Simulation summary

We ran r2SCAN with half a core hole on an O atom (neighbours Ga at 1.84 Å (which has 3 O), Zn at 1.95 Å (5 O), Zn at 1.98 Å (5 O); 2.53 Å from the defect) at an O vacancy (charge 0; the missing O was bonded to 1 In, 1 Ga and 2 Zn; nearest metals Ga at 1.5 Å, Zn at 1.7 Å, In at 2.3 Å, Zn at 2.6 Å and Zn at 3.3 Å) in glassy InGaZnO4 (broadened by 1 eV, energy scale aligned to the experimental peak of ZnO) (remark: such values missed their lab check; a learned potential made the glass) and found that its onset of the O K-edge absorption (where the cross-section reaches 0.25 Mb) is 531.29 eV, its centroid of the O K-edge absorption (over 528 to 548 eV) is 538.94 eV, its peak energy of the O K-edge absorption (1st of 4 peaks) is 534.6 eV, its peak energy of the O K-edge absorption (2nd of 4 peaks) is 537.7 eV, its peak energy of the O K-edge absorption (3rd of 4 peaks) is 541.3 eV and its peak energy of the O K-edge absorption (4th of 4 peaks) is 546.2 eV.